SnGeC6 (space group P-42m)
functional: PET-OMat-S (machine-learned potential)
elastic constant C44: 152.0 GPa
Poisson's ratio (Hill average): 0.237
Vickers hardness (empirical estimate): 20.89 GPa
longitudinal speed of sound in a polycrystal: 8.395 km/s
transverse speed of sound in a polycrystal: 4.927 km/s
elastic Debye temperature: 765.3 K

Zr3Ag4Ge2 (space group P-62m, hexagonal)
functional: PET-OMat-S (machine-learned potential)
elastic constant C44: 66.17 GPa

ScLaAl2O6 (space group P-3m1)
functional: MACE-MPA-0 (machine-learned potential)
elastic constant C44: 121.3 GPa
Poisson's ratio (Hill average): 0.319
longitudinal speed of sound in a polycrystal: 7.183 km/s
transverse speed of sound in a polycrystal: 3.706 km/s
elastic Debye temperature: 539.5 K

SnSi3 (space group P3m1, trigonal)
functional: PET-MAD-S 1.6 (machine-learned potential)
elastic constant C44: 33.55 GPa
Poisson's ratio (Hill average): 0.261
Vickers hardness (empirical estimate): 6.148 GPa
longitudinal speed of sound in a polycrystal: 5.935 km/s
transverse speed of sound in a polycrystal: 3.375 km/s
elastic Debye temperature: 389.6 K

Ba3ZnP2S (space group P4/mmm, tetragonal)
functional: GGA-PBE
elastic constant C44: -0.58 GPa

Na3AsSe3 (space group R3c, rhombohedral)
functional: SevenNet-l3i5+D3(BJ) (machine-learned potential)
elastic constant C44: 10.84 GPa
Poisson's ratio (Hill average): 0.321
longitudinal speed of sound in a polycrystal: 3.192 km/s
transverse speed of sound in a polycrystal: 1.639 km/s
elastic Debye temperature: 189.8 K

CoPtAl2 (space group P4/mmm, tetragonal)
functional: MACE-MPA-0 (machine-learned potential)
elastic constant C44: 95.93 GPa
Poisson's ratio (Hill average): 0.342
longitudinal speed of sound in a polycrystal: 5.453 km/s
transverse speed of sound in a polycrystal: 2.670 km/s
elastic Debye temperature: 377.4 K

CoPtCuNi (space group P4mm, tetragonal)
functional: PET-OMat-S (machine-learned potential)
elastic constant C44: 118.6 GPa
Poisson's ratio (Hill average): 0.302
longitudinal speed of sound in a polycrystal: 4.868 km/s
transverse speed of sound in a polycrystal: 2.592 km/s
elastic Debye temperature: 372.6 K

CSi5 (space group P3m1, trigonal)
functional: GFN1-xTB (tight binding)
elastic constant C44: 45.35 GPa
Poisson's ratio (Hill average): 0.293
Vickers hardness (empirical estimate): 6.674 GPa
longitudinal speed of sound in a polycrystal: 8.091 km/s
transverse speed of sound in a polycrystal: 4.379 km/s
elastic Debye temperature: 552.1 K

rocksalt ZrC
functional: GGA-PBEsol
elastic constant C44: 156.6 GPa
Poisson's ratio (Hill average): 0.207
longitudinal speed of sound in a polycrystal: 8.325 km/s
transverse speed of sound in a polycrystal: 5.059 km/s
elastic Debye temperature: 713.7 K
expt.: C44 159.3 GPa (cubic, single crystal, 298 K), Poisson's ratio 0.196 (cubic, polycrystal, 293 K), longitudinal speed of sound 8.24 km/s (298 K), Debye temperature 617 K (NaCl type, 298 K, diffraction, X-ray Debye-Waller factors)

Tl3ClBr2 (space group P-6m2, hexagonal)
functional: PET-MAD-S 1.6 (machine-learned potential)
elastic constant C44: 11.60 GPa
Poisson's ratio (Hill average): 0.334
longitudinal speed of sound in a polycrystal: 2.126 km/s
transverse speed of sound in a polycrystal: 1.061 km/s
elastic Debye temperature: 107.4 K

GeC (space group R-3m, rhombohedral), in the unit cell of SiC
functional: PET-OMat-S (machine-learned potential)
elastic constant C44: 123.7 GPa

Mn5Fe3 (space group I4/mmm)
functional: MACE-MPA-0 (machine-learned potential)
elastic constant C44: 141.1 GPa
Poisson's ratio (Hill average): 0.254
longitudinal speed of sound in a polycrystal: 5.692 km/s
transverse speed of sound in a polycrystal: 3.270 km/s
elastic Debye temperature: 489.5 K

PtZnGe2 (space group P-3m1, trigonal)
functional: PET-OMAD-S (machine-learned potential)
elastic constant C44: 19.21 GPa
Poisson's ratio (Hill average): 0.428
longitudinal speed of sound in a polycrystal: 3.279 km/s
transverse speed of sound in a polycrystal: 1.162 km/s
elastic Debye temperature: 151.0 K

Cd5HgS3Te3 (space group P3m1, trigonal)
functional: PET-MAD-S 1.6 (machine-learned potential)
elastic constant C44: 8.10 GPa
Poisson's ratio (Hill average): 0.377
longitudinal speed of sound in a polycrystal: 3.276 km/s
transverse speed of sound in a polycrystal: 1.455 km/s
elastic Debye temperature: 157.1 K

HfCr2N3 (space group I4/mmm)
functional: MACE-MPA-0 (machine-learned potential)
elastic constant C44: 43.77 GPa
Poisson's ratio (Hill average): 0.343
longitudinal speed of sound in a polycrystal: 5.421 km/s
transverse speed of sound in a polycrystal: 2.650 km/s
elastic Debye temperature: 409.4 K

ScInGaN3 (space group P-3m1, trigonal)
functional: PET-OMAD-S (machine-learned potential)
elastic constant C44: 93.60 GPa
Poisson's ratio (Hill average): 0.270
longitudinal speed of sound in a polycrystal: 6.923 km/s
transverse speed of sound in a polycrystal: 3.884 km/s
elastic Debye temperature: 577.9 K

Li2Zn4PtNi (space group R-3m, rhombohedral)
functional: PET-OMat-S (machine-learned potential)
elastic constant C44: 28.73 GPa

CuPt-ordered In2PAs
functional: GFN1-xTB (tight binding)
elastic constant C44: 16.90 GPa
Poisson's ratio (Hill average): 0.354
Vickers hardness (empirical estimate): 2.937 GPa
longitudinal speed of sound in a polycrystal: 4.104 km/s
transverse speed of sound in a polycrystal: 1.950 km/s
elastic Debye temperature: 217.1 K

InAl2P3 (space group P3m1, trigonal)
functional: GFN1-xTB (tight binding)
elastic constant C44: 27.36 GPa
Poisson's ratio (Hill average): 0.305
Vickers hardness (empirical estimate): 4.710 GPa
longitudinal speed of sound in a polycrystal: 5.950 km/s
transverse speed of sound in a polycrystal: 3.154 km/s
elastic Debye temperature: 368.5 K

TaSiC2 (space group P6_3mc, hexagonal)
functional: PET-MAD-S 1.6 (machine-learned potential)
elastic constant C44: 79.09 GPa
Poisson's ratio (Hill average): 0.275
longitudinal speed of sound in a polycrystal: 6.690 km/s
transverse speed of sound in a polycrystal: 3.727 km/s
elastic Debye temperature: 536.2 K

Ba2ZrSnO6 (space group P4/mmm, tetragonal), in the unit cell of Pb2ZrSnO6
functional: SevenNet-l3i5 (machine-learned potential)
elastic constant C44: 89.59 GPa

MgSnTe2 (space group P4/mmm, tetragonal)
functional: GGA-PBE
elastic constant C44: 17.48 GPa
Poisson's ratio (Hill average): 0.251
longitudinal speed of sound in a polycrystal: 3.742 km/s
transverse speed of sound in a polycrystal: 2.159 km/s
elastic Debye temperature: 229.6 K

3C-SiC
functional: GFN1-xTB (tight binding)
elastic constant C44: 176.9 GPa
Poisson's ratio (Hill average): 0.226
Vickers hardness (empirical estimate): 20.74 GPa
longitudinal speed of sound in a polycrystal: 11.46 km/s
transverse speed of sound in a polycrystal: 6.819 km/s
elastic Debye temperature: 1002 K
expt.: C44 251 GPa (3C, Brillouin spectroscopy), Poisson's ratio 0.16 (β, cubic, polycrystal, chemical vapor deposited), microindentation hardness 25.5 GPa (β), longitudinal speed of sound 11.2 km/s (cubic), Debye temperature 1200 K (3C, quoted as acoustic-phonon Debye temperature, approximate); SiC (phase not stated): transverse speed of sound 7.54 km/s (ceramic, armour-grade tile, density 3.152 g/cm3, ultrasonic)